First-principles data

* NiCo₇Ti₄ (space group P2/m, no. 10), pressurized to 5 GPa: optB86b-vdW calculated band gap 0.0 eV